amorphous In-Zn-O with In:Zn = 1:5, O atom (of a hydroxyl; neighbours Zn at 2.01 Å (which has 4 O), Zn at 2.08 Å (5 O), In at 2.25 Å (5 O); H at 0.991 Å; 0.99 Å from the defect) at interstitial H (charge +1; as a hydroxyl; nearest metals Zn at 2.4 Å, In at 2.8 Å, Zn at 2.8 Å, Zn at 2.8 Å and In at 2.9 Å), spectrum broadened by 1 eV, photon energies calibrated using the experimental ZnO peak; r²SCAN with a full core hole (remark: such values missed their lab check; a learned potential made the glass; includes a lasting rearrangement of the glass); onset energy of the oxygen K-edge NEXAFS spectrum at the 0.25 Mb level 533.45 eV; centre of gravity of the oxygen K-edge X-ray absorption spectrum over 528–548 eV 539.60 eV; E$_{peak}$ (O K-edge XAS, peak 1 of 3) 536.0 eV; O K-edge NEXAFS peak energy (2nd peak out of 3) 539.1 eV; position of the 3rd of 3 oxygen K-edge X-ray absorption peaks 547.1 eV
amorphous Ga-Zn-O with Ga:Zn = 5:1, O atom (neighbours Ga at 1.81 Å (which has 4 O), Ga at 1.89 Å (5 O), Ga at 2.02 Å (5 O)), quenched structure 1, no defects, broadening of 1 eV, energy axis shifted so the ZnO peak matches experiment; r²SCAN with a full core hole (remark: such values missed their lab check; a learned potential made the glass); onset energy of the oxygen K-edge NEXAFS spectrum at the 0.25 Mb level 532.80 eV; centre of gravity of the oxygen K-edge X-ray absorption spectrum over 528–548 eV 539.00 eV; E$_{peak}$ (O K-edge XAS, peak 1 of 2) 534.5 eV; O K-edge NEXAFS peak energy (2nd peak out of 2) 547.4 eV
a-InGaZnO$_4$ at a low density of 5.53 g/cm³, O atom (neighbours Zn at 2.01 Å (which has 4 O), Zn at 2.10 Å (4 O), In at 2.13 Å (4 O), In at 2.28 Å (6 O); 2.85 Å from the defect) at an O vacancy (charge 0; the missing O was bonded to 1 In, 1 Ga and 2 Zn; nearest metals Ga at 1.6 Å, Zn at 1.8 Å, In at 2.2 Å, Zn at 2.6 Å and Ga at 3.5 Å), spectrum broadened by 1 eV, photon energies calibrated using the experimental ZnO peak; r²SCAN with half a core hole (remark: such values missed their lab check; a learned potential made the glass); onset energy of the oxygen K-edge NEXAFS spectrum at the 0.25 Mb level 531.26 eV; centre of gravity of the oxygen K-edge X-ray absorption spectrum over 528–548 eV 538.09 eV; E$_{peak}$ (O K-edge XAS, peak 1 of 3) 534.4 eV; O K-edge NEXAFS peak energy (2nd peak out of 3) 538.0 eV; position of the 3rd of 3 oxygen K-edge X-ray absorption peaks 541.5 eV
amorphous oxide with a metal composition of In:Ga:Zn = 3:2:1, O atom (neighbours Ga at 1.84 Å (which has 4 O), Zn at 2.11 Å (5 O), In at 2.18 Å (6 O), In at 2.20 Å (6 O)), quenched structure 5, no defects, broadening of 1 eV, energy axis shifted so the ZnO peak matches experiment; LAK with a full core hole on r²SCAN geometries (remark: such values missed their lab check; a learned potential made the glass); onset energy of the oxygen K-edge NEXAFS spectrum at the 0.25 Mb level 532.23 eV; centre of gravity of the oxygen K-edge X-ray absorption spectrum over 528–548 eV 538.43 eV; E$_{peak}$ (O K-edge XAS, peak 1 of 2) 536.6 eV; O K-edge NEXAFS peak energy (2nd peak out of 2) 541.6 eV
amorphous In-Zn-O with In:Zn = 1:2, O atom (neighbours Zn at 1.97 Å (which has 4 O), Zn at 1.98 Å (4 O), In at 2.10 Å (6 O), In at 2.27 Å (6 O)), quenched structure 5, no defects, broadening of 1 eV, energy axis shifted so the ZnO peak matches experiment; LAK with a full core hole on r²SCAN geometries (remark: such values missed their lab check; a learned potential made the glass); onset energy of the oxygen K-edge NEXAFS spectrum at the 0.25 Mb level 532.02 eV; centre of gravity of the oxygen K-edge X-ray absorption spectrum over 528–548 eV 538.41 eV; E$_{peak}$ (O K-edge XAS, peak 1 of 4) 533.5 eV; O K-edge NEXAFS peak energy (2nd peak out of 4) 536.9 eV; position of the 3rd of 4 oxygen K-edge X-ray absorption peaks 538.4 eV; position of the 4th of 4 absorption peaks at the O K edge 542.9 eV
amorphous oxide with a metal composition of In:Ga:Zn = 3:1:2, O atom (neighbours In at 2.04 Å (which has 6 O), In at 2.08 Å (6 O), In at 2.19 Å (6 O)), quenched structure 7, no defects, broadening of 1 eV, energy axis shifted so the ZnO peak matches experiment; r²SCAN with half a core hole (remark: such values missed their lab check; a learned potential made the glass); onset energy of the oxygen K-edge NEXAFS spectrum at the 0.25 Mb level 531.31 eV; centre of gravity of the oxygen K-edge X-ray absorption spectrum over 528–548 eV 538.35 eV; E$_{peak}$ (O K-edge XAS, peak 1 of 2) 533.7 eV; O K-edge NEXAFS peak energy (2nd peak out of 2) 537.3 eV
amorphous In-Ga oxide (In:Ga = 1:1), O atom (of a hydroxyl; neighbours Ga at 1.83 Å (which has 4 O), In at 2.16 Å (6 O), In at 2.26 Å (7 O); H at 1.110 Å; 1.11 Å from the defect) at interstitial H (charge +1; as a hydroxyl; nearest metals Ga at 2.4 Å, Ga at 2.5 Å, In at 2.6 Å, In at 2.6 Å and In at 2.7 Å), 1 eV broadening, energy scale calibrated to ZnO's measured peak; r²SCAN with a full core hole (remark: such values missed their lab check; a learned potential made the glass); onset energy of the oxygen K-edge NEXAFS spectrum at the 0.25 Mb level 533.46 eV; centre of gravity of the oxygen K-edge X-ray absorption spectrum over 528–548 eV 540.04 eV; E$_{peak}$ (O K-edge XAS, peak 1 of 3) 535.0 eV; O K-edge NEXAFS peak energy (2nd peak out of 3) 538.6 eV; position of the 3rd of 3 oxygen K-edge X-ray absorption peaks 541.2 eV
amorphous oxide with a metal composition of In:Ga:Zn = 2:3:1, O atom (neighbours Ga at 1.82 Å (which has 4 O), Ga at 1.93 Å (5 O), In at 2.19 Å (5 O), Zn at 2.31 Å (5 O); 2.58 Å from the defect) at an O vacancy (charge +2; the missing O was bonded to 2 In, 1 Ga and 1 Zn; nearest metals In at 2.3 Å, Zn at 2.3 Å, In at 2.9 Å, Ga at 2.9 Å and Ga at 3.4 Å), spectrum broadened by 1 eV, photon energies calibrated using the experimental ZnO peak; r²SCAN with half a core hole (remark: such values missed their lab check; a learned potential made the glass); onset energy of the oxygen K-edge NEXAFS spectrum at the 0.25 Mb level 532.27 eV; centre of gravity of the oxygen K-edge X-ray absorption spectrum over 528–548 eV 539.40 eV; E$_{peak}$ (O K-edge XAS, peak 1 of 2) 535.0 eV; O K-edge NEXAFS peak energy (2nd peak out of 2) 538.5 eV
amorphous In-Zn oxide (In:Zn = 2:1), O atom (neighbours Zn at 2.05 Å (which has 5 O), In at 2.09 Å (6 O), Zn at 2.10 Å (5 O), In at 2.13 Å (6 O)), defect-free, quenched sample 1, 1 eV broadening, energy scale calibrated to ZnO's measured peak; r²SCAN with a full core hole (remark: such values missed their lab check; a learned potential made the glass); onset energy of the oxygen K-edge NEXAFS spectrum at the 0.25 Mb level 531.70 eV; centre of gravity of the oxygen K-edge X-ray absorption spectrum over 528–548 eV 538.35 eV; E$_{peak}$ (O K-edge XAS, peak 1 of 3) 533.5 eV; O K-edge NEXAFS peak energy (2nd peak out of 3) 535.6 eV; position of the 3rd of 3 oxygen K-edge X-ray absorption peaks 539.8 eV
amorphous In-Zn-O with In:Zn = 1:3, O atom (neighbours Zn at 1.95 Å (which has 4 O), Zn at 2.03 Å (5 O), Zn at 2.11 Å (4 O), In at 2.19 Å (5 O); 1.75 Å from the defect) at an O vacancy (charge +2; the missing O was bonded to 1 In and 2 Zn; nearest metals Zn at 2.2 Å, In at 2.2 Å, Zn at 2.2 Å, Zn at 2.5 Å and Zn at 2.8 Å), spectrum broadened by 1 eV, photon energies calibrated using the experimental ZnO peak; r²SCAN with a full core hole (remark: such values missed their lab check; a learned potential made the glass); onset energy of the oxygen K-edge NEXAFS spectrum at the 0.25 Mb level 531.59 eV; centre of gravity of the oxygen K-edge X-ray absorption spectrum over 528–548 eV 538.37 eV; E$_{peak}$ (O K-edge XAS, peak 1 of 3) 533.2 eV; O K-edge NEXAFS peak energy (2nd peak out of 3) 536.0 eV; position of the 3rd of 3 oxygen K-edge X-ray absorption peaks 539.4 eV
amorphous oxide with a metal composition of In:Ga:Zn = 2:1:1, O atom (neighbours Zn at 1.89 Å (which has 4 O), Zn at 1.89 Å (4 O), In at 2.06 Å (5 O)), quenched structure 7, no defects, broadening of 1 eV, energy axis shifted so the ZnO peak matches experiment; LAK with a full core hole on r²SCAN geometries (remark: such values missed their lab check; a learned potential made the glass); onset energy of the oxygen K-edge NEXAFS spectrum at the 0.25 Mb level 531.56 eV; centre of gravity of the oxygen K-edge X-ray absorption spectrum over 528–548 eV 538.57 eV; E$_{peak}$ (O K-edge XAS, peak 1 of 3) 534.7 eV; O K-edge NEXAFS peak energy (2nd peak out of 3) 537.6 eV; position of the 3rd of 3 oxygen K-edge X-ray absorption peaks 540.1 eV
amorphous In-Zn oxide (In:Zn = 1:1), O atom (neighbours Zn at 1.95 Å (which has 4 O), Zn at 2.00 Å (4 O), Zn at 2.02 Å (4 O), In at 2.13 Å (5 O)), defect-free, quenched sample 7, 1 eV broadening, energy scale calibrated to ZnO's measured peak; r²SCAN with half a core hole (remark: such values missed their lab check; a learned potential made the glass); onset energy of the oxygen K-edge NEXAFS spectrum at the 0.25 Mb level 531.91 eV; centre of gravity of the oxygen K-edge X-ray absorption spectrum over 528–548 eV 538.86 eV; E$_{peak}$ (O K-edge XAS, peak 1 of 4) 534.3 eV; O K-edge NEXAFS peak energy (2nd peak out of 4) 536.3 eV; position of the 3rd of 4 oxygen K-edge X-ray absorption peaks 538.3 eV; position of the 4th of 4 absorption peaks at the O K edge 543.8 eV
amorphous oxide with a metal composition of In:Ga:Zn = 1:4:1, O atom (neighbours Ga at 1.87 Å (which has 4 O), Zn at 2.02 Å (4 O), Ga at 2.15 Å (5 O), Zn at 2.20 Å (4 O)), quenched structure 4, no defects, broadening of 1 eV, energy axis shifted so the ZnO peak matches experiment; r²SCAN with half a core hole (remark: such values missed their lab check; a learned potential made the glass); onset energy of the oxygen K-edge NEXAFS spectrum at the 0.25 Mb level 532.21 eV; centre of gravity of the oxygen K-edge X-ray absorption spectrum over 528–548 eV 538.76 eV; E$_{peak}$ (O K-edge XAS, peak 1 of 2) 534.4 eV; O K-edge NEXAFS peak energy (2nd peak out of 2) 540.1 eV
amorphous Ga-Zn-O with Ga:Zn = 1:2, O atom (neighbours Ga at 1.83 Å (which has 4 O), Ga at 1.84 Å (4 O), Zn at 1.97 Å (4 O)), quenched structure 2, no defects, broadening of 1 eV, energy axis shifted so the ZnO peak matches experiment; r²SCAN with a full core hole (remark: such values missed their lab check; a learned potential made the glass); onset energy of the oxygen K-edge NEXAFS spectrum at the 0.25 Mb level 532.74 eV; centre of gravity of the oxygen K-edge X-ray absorption spectrum over 528–548 eV 538.95 eV; E$_{peak}$ (O K-edge XAS, peak 1 of 3) 535.5 eV; O K-edge NEXAFS peak energy (2nd peak out of 3) 537.2 eV; position of the 3rd of 3 oxygen K-edge X-ray absorption peaks 544.8 eV
amorphous In-Zn-O with In:Zn = 5:1, O atom (neighbours In at 2.05 Å (which has 5 O), In at 2.14 Å (6 O), In at 2.20 Å (6 O)), quenched structure 5, no defects, broadening of 1 eV, energy axis shifted so the ZnO peak matches experiment; r²SCAN with a full core hole (remark: such values missed their lab check; a learned potential made the glass); onset energy of the oxygen K-edge NEXAFS spectrum at the 0.25 Mb level 531.16 eV; centre of gravity of the oxygen K-edge X-ray absorption spectrum over 528–548 eV 538.25 eV; E$_{peak}$ (O K-edge XAS, peak 1 of 3) 533.2 eV; O K-edge NEXAFS peak energy (2nd peak out of 3) 536.4 eV; position of the 3rd of 3 oxygen K-edge X-ray absorption peaks 540.0 eV
amorphous oxide with a metal composition of In:Ga:Zn = 4:1:1, O atom (neighbours Ga at 1.82 Å (which has 4 O), In at 2.08 Å (5 O), In at 2.11 Å (4 O); 2.57 Å from the defect) at an O vacancy (charge 0; the missing O was bonded to 2 In and 1 Ga; nearest metals In at 1.3 Å, In at 1.9 Å, Ga at 2.6 Å, Zn at 3.1 Å and In at 3.9 Å), spectrum broadened by 1 eV, photon energies calibrated using the experimental ZnO peak; r²SCAN with a full core hole (remark: such values missed their lab check; a learned potential made the glass); onset energy of the oxygen K-edge NEXAFS spectrum at the 0.25 Mb level 531.79 eV; centre of gravity of the oxygen K-edge X-ray absorption spectrum over 528–548 eV 538.31 eV; E$_{peak}$ (O K-edge XAS, peak 1 of 4) 532.8 eV; O K-edge NEXAFS peak energy (2nd peak out of 4) 535.3 eV; position of the 3rd of 4 oxygen K-edge X-ray absorption peaks 536.9 eV; position of the 4th of 4 absorption peaks at the O K edge 538.5 eV
amorphous oxide with a metal composition of In:Ga:Zn = 2:1:3, O atom (of a hydroxyl; neighbours Zn at 1.98 Å (which has 4 O), Zn at 2.00 Å (4 O), Zn at 2.09 Å (4 O); H at 1.022 Å; 1.02 Å from the defect) at interstitial H (charge +1; as a hydroxyl; nearest metals Zn at 2.3 Å, Zn at 2.3 Å, Zn at 2.7 Å, Zn at 2.7 Å and Ga at 2.8 Å), spectrum broadened by 1 eV, photon energies calibrated using the experimental ZnO peak; LAK with a full core hole on r²SCAN geometries (remark: such values missed their lab check; a learned potential made the glass); onset energy of the oxygen K-edge NEXAFS spectrum at the 0.25 Mb level 533.27 eV; centre of gravity of the oxygen K-edge X-ray absorption spectrum over 528–548 eV 539.86 eV; E$_{peak}$ (O K-edge XAS, peak 1 of 2) 536.4 eV; O K-edge NEXAFS peak energy (2nd peak out of 2) 540.9 eV
amorphous Ga-Zn oxide (Ga:Zn = 2:1), O atom (neighbours Ga at 1.84 Å (which has 4 O), Zn at 1.95 Å (4 O), Ga at 1.96 Å (5 O)), defect-free, quenched sample 8, 1 eV broadening, energy scale calibrated to ZnO's measured peak; r²SCAN with a full core hole (remark: such values missed their lab check; a learned potential made the glass); onset energy of the oxygen K-edge NEXAFS spectrum at the 0.25 Mb level 532.22 eV; centre of gravity of the oxygen K-edge X-ray absorption spectrum over 528–548 eV 538.69 eV; E$_{peak}$ (O K-edge XAS, peak 1 of 2) 534.1 eV; O K-edge NEXAFS peak energy (2nd peak out of 2) 538.6 eV
amorphous oxide with a metal composition of In:Ga:Zn = 1:3:2, O atom (neighbours Ga at 1.80 Å (which has 4 O), Zn at 1.87 Å (4 O), Zn at 1.99 Å (3 O)), quenched structure 8, no defects, broadening of 1 eV, energy axis shifted so the ZnO peak matches experiment; r²SCAN with a full core hole (remark: such values missed their lab check; a learned potential made the glass); onset energy of the oxygen K-edge NEXAFS spectrum at the 0.25 Mb level 532.35 eV; centre of gravity of the oxygen K-edge X-ray absorption spectrum over 528–548 eV 538.72 eV; E$_{peak}$ (O K-edge XAS, peak 1 of 3) 534.2 eV; O K-edge NEXAFS peak energy (2nd peak out of 3) 537.2 eV; position of the 3rd of 3 oxygen K-edge X-ray absorption peaks 544.9 eV
amorphous In-Ga-Zn oxide (In:Ga:Zn = 1:2:1), O atom (neighbours Ga at 1.90 Å (which has 4 O), Ga at 1.94 Å (4 O), Zn at 2.11 Å (4 O), In at 2.39 Å (5 O)), defect-free, quenched sample 6, 1 eV broadening, energy scale calibrated to ZnO's measured peak; r²SCAN with half a core hole (remark: such values missed their lab check; a learned potential made the glass); onset energy of the oxygen K-edge NEXAFS spectrum at the 0.25 Mb level 532.42 eV; centre of gravity of the oxygen K-edge X-ray absorption spectrum over 528–548 eV 538.86 eV; E$_{peak}$ (O K-edge XAS, peak 1 of 2) 534.6 eV; O K-edge NEXAFS peak energy (2nd peak out of 2) 538.8 eV
amorphous Ga-Zn-O with Ga:Zn = 1:5, O atom (neighbours Ga at 1.86 Å (which has 4 O), Zn at 2.02 Å (4 O), Zn at 2.11 Å (4 O), Zn at 2.14 Å (4 O)), quenched structure 6, no defects, broadening of 1 eV, energy axis shifted so the ZnO peak matches experiment; r²SCAN with half a core hole (remark: such values missed their lab check; a learned potential made the glass); onset energy of the oxygen K-edge NEXAFS spectrum at the 0.25 Mb level 532.42 eV; centre of gravity of the oxygen K-edge X-ray absorption spectrum over 528–548 eV 538.60 eV; E$_{peak}$ (O K-edge XAS, peak 1 of 2) 536.3 eV; O K-edge NEXAFS peak energy (2nd peak out of 2) 545.0 eV
non-crystalline In$_2$O$_3$, O atom (neighbours In at 2.11 Å (which has 6 O), In at 2.13 Å (6 O), In at 2.20 Å (5 O), In at 2.35 Å (6 O); 2.3 Å from the defect) at an O vacancy (charge +2; the missing O was bonded to 4 In; nearest metals In at 2.1 Å, In at 2.3 Å, In at 2.6 Å, In at 2.7 Å and In at 3.3 Å), spectrum broadened by 1 eV, photon energies calibrated using the experimental ZnO peak; r²SCAN with half a core hole (remark: such values missed their lab check; a learned potential made the glass); onset energy of the oxygen K-edge NEXAFS spectrum at the 0.25 Mb level 531.36 eV; centre of gravity of the oxygen K-edge X-ray absorption spectrum over 528–548 eV 538.53 eV; E$_{peak}$ (O K-edge XAS, peak 1 of 4) 533.6 eV; O K-edge NEXAFS peak energy (2nd peak out of 4) 537.8 eV; position of the 3rd of 4 oxygen K-edge X-ray absorption peaks 539.9 eV; position of the 4th of 4 absorption peaks at the O K edge 543.1 eV
amorphous oxide with a metal composition of In:Ga:Zn = 1:1:2, O atom (neighbours Ga at 1.83 Å (which has 4 O), Zn at 1.92 Å (4 O), Zn at 1.92 Å (4 O); 3.45 Å from the defect) at an O vacancy (charge +2; the missing O was bonded to 4 Zn; nearest metals Zn at 2.2 Å, Zn at 2.5 Å, Zn at 2.6 Å, Ga at 3.3 Å and Ga at 3.6 Å), spectrum broadened by 1 eV, photon energies calibrated using the experimental ZnO peak; r²SCAN with a full core hole (remark: such values missed their lab check; a learned potential made the glass); onset energy of the oxygen K-edge NEXAFS spectrum at the 0.25 Mb level 532.18 eV; centre of gravity of the oxygen K-edge X-ray absorption spectrum over 528–548 eV 538.66 eV; E$_{peak}$ (O K-edge XAS, peak 1 of 2) 534.9 eV; O K-edge NEXAFS peak energy (2nd peak out of 2) 547.0 eV
amorphous oxide with a metal composition of In:Ga:Zn = 4:2:3, O atom (neighbours Ga at 1.80 Å (which has 4 O), Zn at 2.08 Å (4 O), In at 2.12 Å (5 O)), quenched structure 6, no defects, broadening of 1 eV, energy axis shifted so the ZnO peak matches experiment; r²SCAN with a full core hole (remark: such values missed their lab check; a learned potential made the glass); onset energy of the oxygen K-edge NEXAFS spectrum at the 0.25 Mb level 531.97 eV; centre of gravity of the oxygen K-edge X-ray absorption spectrum over 528–548 eV 538.38 eV; E$_{peak}$ (O K-edge XAS, peak 1 of 3) 534.2 eV; O K-edge NEXAFS peak energy (2nd peak out of 3) 543.4 eV; position of the 3rd of 3 oxygen K-edge X-ray absorption peaks 546.6 eV